Simulation summary

Task: estimate the DFT (PBEsol) result for hexagonal MnB₂ (manganese diboride) [P6/mmm, hexagonal].
Answer: near-Fermi-level density of states (DOS, window half-width ≈ 0.4 eV) 0.262 states/eV per atom and largest local magnetic moment (spin contribution) 2.113 Bohr magnetons
As measured, it has an ordered moment of 2.6 μB (for Mn, 77 K).

Q: What does DFT-LDA give for tetragonal CdSn₃Cu₂O₆ [P4mm, tetragonal] (-2.25% equibiaxial strain in (001))?
A: The near-Fermi-level density of states (DOS, window half-width ≈ 0.4 eV) is 0.226 states/eV per atom and the largest local magnetic moment (spin contribution) is 0.000 Bohr magnetons.

Q: What does rev-vdW-DF2 give for monoclinic RuCo₃PdSi₁₀ [Cm, monoclinic] (under 12 GPa)?
A: The near-Fermi-level density of states (DOS, window half-width ≈ 0.4 eV) is 0.238 states/eV per atom.

Q: What does DFT (PBEsol) give for trigonal WMoB₄ [P3̄m1, trigonal] (+2.4% (0001) biaxial strain, out-of-plane dimension fixed)?
A: The near-Fermi-level density of states (DOS, window half-width ≈ 0.4 eV) is 0.290 states/eV per atom, the energy relative to the unstrained structure is 23.07 meV per atom and the average in-plane stress (tensile positive) is 16.21 GPa.

Q: What does DFT (r2SCAN) give for rhombohedral RuCo₂NiSi₈ [R3m, rhombohedral] (uniaxial strain ε = -1.5% along [112̄0])?
A: The near-Fermi-level density of states (DOS, window half-width ≈ 0.4 eV) is 0.286 states/eV per atom, the energy relative to the unstrained structure is 1.475 meV per atom and the uniaxial stress (+ tensile, − compressive) is -2.309 GPa.

Q: What does GFN1-xTB (tight binding) give for hexagonal NbWMo₂Se₈ [P6̄m2, hexagonal] (remark: doubtful: it relaxed to a cell whose proportions differ from the given one's by over 8%)?
A: The near-Fermi-level density of states (DOS, window half-width ≈ 0.4 eV) is 0.338 states/eV per atom.

Q: What does DFT (PBE) give for cubic MnGa₄ [Im3̄m, cubic] (uniaxial strain ε = -1% along [110]) (remark: doubtful)?
A: The near-Fermi-level density of states (DOS, window half-width ≈ 0.4 eV) is 0.350 states/eV per atom.

Task: estimate the DFT (PBEsol) result for orthorhombic Y₄Al₄Ge₃Si [Amm2, orthorhombic].
Answer: near-Fermi-level density of states (DOS, window half-width ≈ 0.4 eV) 0.304 states/eV per atom

Q: What does DFT (PBEsol) give for trigonal Nb₄V₂C₃N₃ [P3m1, trigonal] (+3% equibiaxial strain in (112̄0))?
A: The near-Fermi-level density of states (DOS, window half-width ≈ 0.4 eV) is 0.525 states/eV per atom, the energy relative to the unstrained structure is 27.89 meV per atom and the average in-plane stress (tensile positive) is 13.04 GPa.

Task: estimate the DFT (PBEsol) result for monoclinic Ag₂CuO₃ [C2/c, monoclinic] (uniaxial strain ε = +4.5% along [100]).
Answer: near-Fermi-level density of states (DOS, window half-width ≈ 0.4 eV) 0.506 states/eV per atom, energy relative to the unstrained structure 4.518 meV per atom and uniaxial stress (+ tensile, − compressive) 2.603 GPa

Task: estimate the GFN1-xTB (tight binding) result for orthorhombic NbMo₃Se₈ [Pmm2, orthorhombic] (uniaxial strain ε = +3% along [001]) (remark: doubtful: it relaxed to a cell whose proportions differ from the given one's by over 8%).
Answer: near-Fermi-level density of states (DOS, window half-width ≈ 0.4 eV) 0.326 states/eV per atom, energy relative to the unstrained structure 6.045 meV per atom and uniaxial stress (+ tensile, − compressive) 3.212 GPa

Q: What does DFT-LDA give for Ti6AlSiC4 [P-6m2]?
A: The near-Fermi-level density of states (DOS, window half-width ≈ 0.4 eV) is 0.309 states/eV per atom.

Q: What does optB88-vdW give for HfTi3Si8 [Amm2] (+6.75% shear strain between [100] and [010])?
A: The near-Fermi-level density of states (DOS, window half-width ≈ 0.4 eV) is 0.292 states/eV per atom.

Task: estimate the DFT-LDA result for trigonal In₃NAsSb [P3m1, trigonal] (-0.8% equibiaxial strain in (0001)).
Answer: near-Fermi-level density of states (DOS, window half-width ≈ 0.4 eV) 0.165 states/eV per atom

Q: What does DFT-LDA give for HfOs₂ Laves phase?
A: The near-Fermi-level density of states (DOS, window half-width ≈ 0.4 eV) is 0.876 states/eV per atom.

Task: estimate the DFT-LDA result for monoclinic ZrTi₆PtSi₈ [Pm, monoclinic].
Answer: near-Fermi-level density of states (DOS, window half-width ≈ 0.4 eV) 0.532 states/eV per atom